Computed values

At the r2SCAN level, the Cl_C defect in Ti4CN3 [#166] (site fraction 1/4) shows a ΔE_sub of 2.15 eV.

At the PBE+D3(BJ) level, the Fe_Mo defect (site 2 of 2) in ZrNbMo2S8 [#156] (site fraction 1/6) shows a ΔE_sub of 2.78 eV.

According to PET-OMat-S (machine-learned potential), the Co_Al defect (next to 6 Al, 1 Cu and 4 Pt) in PtCuAl3 [#164] (site fraction 1/18) has a ΔE_sub of 1.48 eV.

At the PBEsol level, the Sb_Sn defect in AuSn4 [#15] (site fraction 1/24) shows a ΔE_sub of 0.21 eV.

According to PET-MAD-S 1.6 (machine-learned potential), the Si_Ga defect in Ga3Al3As3SbP2 [#157] (site fraction 1/9) has a ΔE_sub of 0.78 eV.

At the PBEsol level, the Bi_Te defect in NiAs-type MgTe (site fraction 1/24) (remark: doubtful) shows a ΔE_sub of 2.29 eV.

At the LDA level, the Si_P defect in a sheet of P (site fraction 1/32) (remark: doubtful: it includes the strain energy of another functional's geometry) shows a ΔE_sub of 1.18 eV.

According to PET-OMAD-S (machine-learned potential), the Cd_Ga defect in CuPt-ordered In0.5Ga0.5As [#160] (site fraction 1/7) has a ΔE_sub of 0.59 eV.